Task: estimate the PET-MAD-S 1.6 (machine-learned potential) result for CdZnSSe in Pmm2 (-0.8% uniaxial strain along [001]).
Answer: lowest zone-centre optic mode frequency (negative when imaginary) 63.23 1/cm

Q: What does DFT (PBEsol) give for Hf2ZrSnO8 in Pmm2?
A: The lowest zone-centre optic mode frequency (negative when imaginary) is -59.02 1/cm.